First-principles data

Task: estimate the scalar-relativistic r2SCAN result for a pair of neutral V and Cs atoms in vacuum (interaction energy as a fraction of the bare internuclear repulsion, lowest state identified) (remark: not checked against measurements).
Answer: screening function Φ(R = 0.7 Å) 0.0248, screening function Φ(R = 0.8 Å) 0.0179 and screening function Φ(R = 0.9 Å) 0.0132

Q: What does scalar-relativistic r2SCAN give for a pair of neutral P and Au atoms in vacuum (interaction energy as a fraction of the bare internuclear repulsion, lowest state identified) (remark: not checked against measurements)?
A: The screening function Φ(R = 2 Å) is -0.000295.

Q: What does scalar-relativistic r2SCAN give for an isolated system of two neutral iron atoms (interaction energy as a fraction of the bare internuclear repulsion, lowest state identified) (remark: not checked against measurements)?
A: The screening function Φ(R = 1.2 Å) is 0.00209, the screening function Φ(R = 1.3 Å) is 0.00127, the screening function Φ(R = 1.4 Å) is 0.000699, the screening function Φ(R = 1.5 Å) is 0.000333, the screening function Φ(R = 1.6 Å) is 0.000122 and the screening function Φ(R = 1.8 Å) is -0.000183.

Q: What does scalar-relativistic r2SCAN give for a pair of neutral Rb and Sn atoms in vacuum (interaction energy as a fraction of the bare internuclear repulsion, lowest state identified) (remark: not checked against measurements)?
A: The screening function Φ(R = 2.2 Å) is 0.000238, the screening function Φ(R = 2.4 Å) is 9e-05, the screening function Φ(R = 2.6 Å) is -2.53e-05 and the screening function Φ(R = 2.8 Å) is -0.000103.

Task: estimate the scalar-relativistic r2SCAN result for a pair of neutral Ne and Cs atoms in vacuum (interaction energy as a fraction of the bare internuclear repulsion, lowest state identified) (remark: not checked against measurements).
Answer: screening function Φ(R = 1.2 Å) 0.00641, screening function Φ(R = 1.3 Å) 0.00487, screening function Φ(R = 1.4 Å) 0.00375, screening function Φ(R = 1.5 Å) 0.00291, screening function Φ(R = 1.6 Å) 0.00224 and screening function Φ(R = 1.8 Å) 0.00129

Task: estimate the scalar-relativistic r2SCAN result for a pair of neutral Ba and Hf atoms in vacuum (interaction energy as a fraction of the bare internuclear repulsion, lowest state identified) (remark: not checked against measurements; lacks spin-orbit coupling, which matters here).
Answer: screening function Φ(R = 1.1 Å) 0.00378, screening function Φ(R = 1.2 Å) 0.00274, screening function Φ(R = 1.3 Å) 0.00200, screening function Φ(R = 1.4 Å) 0.00144, screening function Φ(R = 1.5 Å) 0.00103 and screening function Φ(R = 1.6 Å) 0.000738

Q: What does scalar-relativistic r2SCAN give for an isolated pair of neutral F and Pb atoms (lowest electronic state found, the interaction energy over the bare nuclei's repulsion) (remark: not checked against measurements)?
A: The screening function Φ(R = 0.25 Å) is 0.168, the screening function Φ(R = 0.3 Å) is 0.130, the screening function Φ(R = 0.35 Å) is 0.103, the screening function Φ(R = 0.4 Å) is 0.0823, the screening function Φ(R = 0.45 Å) is 0.0668 and the screening function Φ(R = 0.5 Å) is 0.0544.

Task: estimate the scalar-relativistic r2SCAN result for a pair of neutral Li and Se atoms in vacuum (interaction energy as a fraction of the bare internuclear repulsion, lowest state identified) (remark: not checked against measurements).
Answer: screening function Φ(R = 0.35 Å) 0.144, screening function Φ(R = 0.4 Å) 0.121, screening function Φ(R = 0.45 Å) 0.101, screening function Φ(R = 0.5 Å) 0.0847, screening function Φ(R = 0.6 Å) 0.0582 and screening function Φ(R = 0.7 Å) 0.0403

Task: estimate the scalar-relativistic r2SCAN result for an isolated pair of neutral In and Pt atoms (lowest electronic state found, the interaction energy over the bare nuclei's repulsion) (remark: not checked against measurements; lacks spin-orbit coupling, which matters here).
Answer: screening function Φ(R = 1.8 Å) 0.000165, screening function Φ(R = 2 Å) -2.58e-05 and screening function Φ(R = 2.2 Å) -0.000112

Task: estimate the scalar-relativistic r2SCAN result for an isolated pair of neutral Ar and Sc atoms (lowest electronic state found, the interaction energy over the bare nuclei's repulsion) (remark: not checked against measurements).
Answer: screening function Φ(R = 0.2 Å) 0.271, screening function Φ(R = 0.25 Å) 0.219, screening function Φ(R = 0.3 Å) 0.174, screening function Φ(R = 0.35 Å) 0.139, screening function Φ(R = 0.4 Å) 0.113 and screening function Φ(R = 0.45 Å) 0.0935

Task: estimate the scalar-relativistic r2SCAN result for an isolated pair of neutral S and Au atoms (lowest electronic state found, the interaction energy over the bare nuclei's repulsion) (remark: not checked against measurements).
Answer: screening function Φ(R = 0.3 Å) 0.122, screening function Φ(R = 0.35 Å) 0.0959, screening function Φ(R = 0.4 Å) 0.0761, screening function Φ(R = 0.45 Å) 0.0607, screening function Φ(R = 0.5 Å) 0.0488 and screening function Φ(R = 0.6 Å) 0.0327

Q: What does scalar-relativistic r2SCAN give for a pair of neutral Zr and Nb atoms in vacuum (interaction energy as a fraction of the bare internuclear repulsion, lowest state identified) (remark: not checked against measurements)?
A: The screening function Φ(R = 0.3 Å) is 0.127, the screening function Φ(R = 0.35 Å) is 0.0997, the screening function Φ(R = 0.4 Å) is 0.0810, the screening function Φ(R = 0.45 Å) is 0.0647, the screening function Φ(R = 0.5 Å) is 0.0513 and the screening function Φ(R = 0.6 Å) is 0.0341.

Task: estimate the scalar-relativistic r2SCAN result for an isolated pair of neutral P and As atoms (lowest electronic state found, the interaction energy over the bare nuclei's repulsion) (remark: not checked against measurements).
Answer: screening function Φ(R = 1.1 Å) 0.00813, screening function Φ(R = 1.2 Å) 0.00560, screening function Φ(R = 1.3 Å) 0.00360, screening function Φ(R = 1.4 Å) 0.00205, screening function Φ(R = 1.5 Å) 0.000890 and screening function Φ(R = 1.6 Å) 5.71e-05

Task: estimate the scalar-relativistic r2SCAN result for a pair of neutral B and Re atoms in vacuum (interaction energy as a fraction of the bare internuclear repulsion, lowest state identified) (remark: not checked against measurements; lacks spin-orbit coupling, which matters here).
Answer: screening function Φ(R = 0.7 Å) 0.0245, screening function Φ(R = 0.8 Å) 0.0165, screening function Φ(R = 0.9 Å) 0.0110, screening function Φ(R = 1 Å) 0.00723, screening function Φ(R = 1.1 Å) 0.00453 and screening function Φ(R = 1.2 Å) 0.00259

Task: estimate the scalar-relativistic r2SCAN result for a pair of neutral Mn and Sn atoms in vacuum (interaction energy as a fraction of the bare internuclear repulsion, lowest state identified) (remark: not checked against measurements).
Answer: screening function Φ(R = 0.3 Å) 0.133, screening function Φ(R = 0.35 Å) 0.105, screening function Φ(R = 0.4 Å) 0.0837, screening function Φ(R = 0.45 Å) 0.0681, screening function Φ(R = 0.5 Å) 0.0556 and screening function Φ(R = 0.6 Å) 0.0357

Task: estimate the scalar-relativistic r2SCAN result for a pair of neutral Ga and Hf atoms in vacuum (interaction energy as a fraction of the bare internuclear repulsion, lowest state identified) (remark: not checked against measurements; lacks spin-orbit coupling, which matters here).
Answer: screening function Φ(R = 1.6 Å) 0.000571, screening function Φ(R = 1.8 Å) 0.000237, screening function Φ(R = 2 Å) 5.67e-05, screening function Φ(R = 2.2 Å) -4.9e-05 and screening function Φ(R = 2.4 Å) -0.000112

Q: What does scalar-relativistic r2SCAN give for an isolated pair of neutral He and Ne atoms (lowest electronic state found, the interaction energy over the bare nuclei's repulsion) (remark: this method missed its lab check on noble gases' repulsion below 80 eV)?
A: The screening function Φ(R = 0.05 Å) is 0.736, the screening function Φ(R = 0.07 Å) is 0.664, the screening function Φ(R = 0.1 Å) is 0.577, the screening function Φ(R = 0.125 Å) is 0.514, the screening function Φ(R = 0.15 Å) is 0.458 and the screening function Φ(R = 0.2 Å) is 0.362.

Task: estimate the scalar-relativistic r2SCAN result for a pair of neutral Be and Ta atoms in vacuum (interaction energy as a fraction of the bare internuclear repulsion, lowest state identified) (remark: not checked against measurements).
Answer: screening function Φ(R = 0.15 Å) 0.309, screening function Φ(R = 0.2 Å) 0.227, screening function Φ(R = 0.25 Å) 0.172, screening function Φ(R = 0.3 Å) 0.134, screening function Φ(R = 0.35 Å) 0.107 and screening function Φ(R = 0.4 Å) 0.0854

Q: What does scalar-relativistic r2SCAN give for an isolated pair of neutral Li and Hg atoms (lowest electronic state found, the interaction energy over the bare nuclei's repulsion) (remark: not checked against measurements)?
A: The screening function Φ(R = 0.125 Å) is 0.357, the screening function Φ(R = 0.15 Å) is 0.304, the screening function Φ(R = 0.2 Å) is 0.225, the screening function Φ(R = 0.25 Å) is 0.173, the screening function Φ(R = 0.3 Å) is 0.137 and the screening function Φ(R = 0.35 Å) is 0.110.

Task: estimate the scalar-relativistic r2SCAN result for a pair of neutral He and Sr atoms in vacuum (interaction energy as a fraction of the bare internuclear repulsion, lowest state identified) (remark: not checked against measurements).
Answer: screening function Φ(R = 0.7 Å) 0.0503, screening function Φ(R = 0.8 Å) 0.0380, screening function Φ(R = 0.9 Å) 0.0294, screening function Φ(R = 1 Å) 0.0229, screening function Φ(R = 1.1 Å) 0.0179 and screening function Φ(R = 1.2 Å) 0.0138

Task: estimate the scalar-relativistic r2SCAN result for a pair of neutral Rb and Au atoms in vacuum (interaction energy as a fraction of the bare internuclear repulsion, lowest state identified) (remark: not checked against measurements).
Answer: screening function Φ(R = 1.4 Å) 0.00139, screening function Φ(R = 1.5 Å) 0.000968, screening function Φ(R = 1.6 Å) 0.000662, screening function Φ(R = 1.8 Å) 0.000283, screening function Φ(R = 2 Å) 7.95e-05 and screening function Φ(R = 2.2 Å) -3.77e-05

Task: estimate the scalar-relativistic r2SCAN result for an isolated pair of neutral Na and V atoms (lowest electronic state found, the interaction energy over the bare nuclei's repulsion) (remark: not checked against measurements).
Answer: screening function Φ(R = 0.15 Å) 0.369, screening function Φ(R = 0.2 Å) 0.281, screening function Φ(R = 0.25 Å) 0.220, screening function Φ(R = 0.3 Å) 0.178, screening function Φ(R = 0.35 Å) 0.147 and screening function Φ(R = 0.4 Å) 0.119

Task: estimate the scalar-relativistic r2SCAN result for a pair of neutral Sc and Co atoms in vacuum (interaction energy as a fraction of the bare internuclear repulsion, lowest state identified) (remark: not checked against measurements; r2SCAN's free Co atom has a configuration that isn't the lowest in CCSD(T)).
Answer: screening function Φ(R = 1.4 Å) 0.000223, screening function Φ(R = 1.5 Å) -0.000224 and screening function Φ(R = 1.6 Å) -0.000474

Task: estimate the scalar-relativistic r2SCAN result for a pair of neutral Si and Ni atoms in vacuum (interaction energy as a fraction of the bare internuclear repulsion, lowest state identified) (remark: not checked against measurements).
Answer: screening function Φ(R = 0.5 Å) 0.0680, screening function Φ(R = 0.6 Å) 0.0470, screening function Φ(R = 0.7 Å) 0.0324, screening function Φ(R = 0.8 Å) 0.0213, screening function Φ(R = 0.9 Å) 0.0138 and screening function Φ(R = 1 Å) 0.00901

Q: What does scalar-relativistic r2SCAN give for a pair of neutral B and Cr atoms in vacuum (interaction energy as a fraction of the bare internuclear repulsion, lowest state identified) (remark: not checked against measurements)?
A: The screening function Φ(R = 0.8 Å) is 0.0243, the screening function Φ(R = 0.9 Å) is 0.0155, the screening function Φ(R = 1 Å) is 0.00992, the screening function Φ(R = 1.1 Å) is 0.00630, the screening function Φ(R = 1.2 Å) is 0.00386 and the screening function Φ(R = 1.3 Å) is 0.00213.

Q: What does scalar-relativistic r2SCAN give for an isolated pair of neutral He and Mg atoms (lowest electronic state found, the interaction energy over the bare nuclei's repulsion) (remark: not checked against measurements)?
A: The screening function Φ(R = 0.05 Å) is 0.730, the screening function Φ(R = 0.07 Å) is 0.658, the screening function Φ(R = 0.1 Å) is 0.569, the screening function Φ(R = 0.125 Å) is 0.505, the screening function Φ(R = 0.15 Å) is 0.448 and the screening function Φ(R = 0.2 Å) is 0.355.

Q: What does scalar-relativistic r2SCAN give for a pair of neutral B and Pb atoms in vacuum (interaction energy as a fraction of the bare internuclear repulsion, lowest state identified) (remark: not checked against measurements; lacks spin-orbit coupling, which matters here)?
A: The screening function Φ(R = 0.8 Å) is 0.0193, the screening function Φ(R = 0.9 Å) is 0.0135, the screening function Φ(R = 1 Å) is 0.00958, the screening function Φ(R = 1.1 Å) is 0.00679, the screening function Φ(R = 1.2 Å) is 0.00474 and the screening function Φ(R = 1.3 Å) is 0.00322.

Q: What does scalar-relativistic r2SCAN give for a pair of neutral V and Bi atoms in vacuum (interaction energy as a fraction of the bare internuclear repulsion, lowest state identified) (remark: not checked against measurements)?
A: The screening function Φ(R = 0.7 Å) is 0.0201, the screening function Φ(R = 0.8 Å) is 0.0139 and the screening function Φ(R = 0.9 Å) is 0.00990.

Task: estimate the scalar-relativistic r2SCAN result for an isolated pair of neutral C and O atoms (lowest electronic state found, the interaction energy over the bare nuclei's repulsion) (remark: not checked against measurements).
Answer: screening function Φ(R = 0.6 Å) 0.0547, screening function Φ(R = 0.7 Å) 0.0244, screening function Φ(R = 0.8 Å) 0.00476, screening function Φ(R = 0.9 Å) -0.00726 and screening function Φ(R = 1 Å) -0.0141

Task: estimate the scalar-relativistic r2SCAN result for a pair of neutral Zn and Sb atoms in vacuum (interaction energy as a fraction of the bare internuclear repulsion, lowest state identified) (remark: not checked against measurements).
Answer: screening function Φ(R = 2.2 Å) 3.72e-05, screening function Φ(R = 2.4 Å) -1.41e-05 and screening function Φ(R = 2.6 Å) -4.29e-05

Q: What does scalar-relativistic r2SCAN give for a pair of neutral Cd and W atoms in vacuum (interaction energy as a fraction of the bare internuclear repulsion, lowest state identified) (remark: not checked against measurements; lacks spin-orbit coupling, which matters here)?
A: The screening function Φ(R = 1.8 Å) is 0.000356, the screening function Φ(R = 2 Å) is 0.000163, the screening function Φ(R = 2.2 Å) is 5.76e-05, the screening function Φ(R = 2.4 Å) is 2.84e-06 and the screening function Φ(R = 2.6 Å) is -2.29e-05.

Task: estimate the scalar-relativistic r2SCAN result for a pair of neutral Li and B atoms in vacuum (interaction energy as a fraction of the bare internuclear repulsion, lowest state identified) (remark: not checked against measurements).
Answer: screening function Φ(R = 0.6 Å) 0.0981, screening function Φ(R = 0.7 Å) 0.0738, screening function Φ(R = 0.8 Å) 0.0578, screening function Φ(R = 0.9 Å) 0.0460, screening function Φ(R = 1 Å) 0.0360 and screening function Φ(R = 1.1 Å) 0.0270